Simulation summary

According to mTASK, C<sub>12</sub>H<sub>10</sub>CuN<sub>12</sub> in P-1, No. 2 has a largest spin moment on one atom of 0.667 μB.